Simulation summary

LC-ωPBE-D3(BJ)/SMD//B3LYP-D4 gives the aqueous cleavage of the Zr-O bond of Zr(OH)3-OZr(OH)3 (a cluster model of ZrO2) by HF2⁻ (2 further explicit waters, etchant at 1 mol/L, a path on which the metal first binds the new group) (remark: this method missed its lab check; includes the metal's uptake of water; the metal may hold too few waters; forms with a further bridge, which can be much lower, were left out) a free energy of the pre-reaction complex with respect to the isolated reactants at 25 °C of -26.0 kJ mol⁻¹, an activation free energy from the separated reactants to the first transition state (Zr–F bond formation) at 25 °C of -15.0 kJ mol⁻¹, a Gibbs free energy at 25 °C of intermediate Int1 (after the metal binds a new ligand other than water, before bond cleavage) referenced to the infinitely separated reactants of -76.8 kJ mol⁻¹, a free energy of the second transition state (formation of the Zr–F bond) relative to the isolated reactants at 25 °C of -65.1 kJ mol⁻¹, a free energy of intermediate 2, with the bond unbroken and a new non-aqua ligand on the metal centre, relative to the isolated reactants at 25 °C of -130.6 kJ mol⁻¹ and a Gibbs free energy of TS3 (H transfer) relative to the separated reactants at 25 °C of -76.8 kJ mol⁻¹.